First-principles data

With r2SCAN + T-matrix and Boltzmann transport, we obtain for Au on Si's site in diamond cubic Si (space group Fd-3m) (charge +1, no free-carrier scattering) (remark: this method missed its lab check on dopants that give free carriers; rough, as its electronic state depends on the k-points; rough, as an atom is too loosely held to be harmonic; sensitive to a small gap between the defect's levels) a concentration of defects at which the phonon thermal conductivity at room temperature falls by 10% of 1.1e+17 cm^-3 and a concentration of defects at which the phonon thermal conductivity at room temperature falls by 50% of 8.8e+18 cm^-3.
With r2SCAN + T-matrix and Boltzmann transport, we obtain for a La substitutional on Ge (La$_{\mathrm{Ge}}$) in zinc-blende GeSi (space group F$\bar{4}$3m, no. 216) (ordered model, q = -1, La relaxed off-site, interstitial–vacancy-like geometry, without phonon–carrier scattering) (remark: this method missed its lab check on dopants that give free carriers; the real, disordered material conducts heat much less well; rough, as an atom is too loosely held to be harmonic) a concentration of defects at which the phonon thermal conductivity at room temperature falls by 10% of 5.2e+17 cm^-3 and a concentration of defects at which the phonon thermal conductivity at room temperature falls by 50% of 8.8e+18 cm^-3.
With r2SCAN + T-matrix and Boltzmann transport, we obtain for aluminum vacancies in wurtzite AlN (space group P6$_3$mc, no. 186) (-3 charge state, excluding phonon scattering by free carriers, isotropic average) (remark: this method missed its lab check on dopants that give free carriers; the defect's scattering is probably a little low; a lower structure may have been missed; this charge state may not be the stable one) a concentration of defects at which the phonon thermal conductivity at room temperature falls by 10% of 4.5e+18 cm^-3 and a concentration of defects at which the phonon thermal conductivity at room temperature falls by 50% of 6e+19 cm^-3.
With PBEsol (partly with r2SCAN force constants) + T-matrix and Boltzmann transport, we obtain for an Au substitutional on In (Au$_{\mathrm{In}}$) in rhombohedral zinc indium gallium oxide (ZnInGaO$_4$) (space group R3m, no. 160) (ordered host, defect charge +2, carrier scattering of phonons omitted, direction-averaged) (remark: the same calculation in r2SCAN missed its lab check on dopants that give free carriers; the defect's scattering is probably a little low; the change in the bonds probably reaches beyond the atoms calculated; the real, disordered material conducts heat much less well) a concentration of defects at which the phonon thermal conductivity at room temperature falls by 10% of 5.5e+19 cm^-3 and a concentration of defects at which the phonon thermal conductivity at room temperature falls by 50% of 9.9e+20 cm^-3.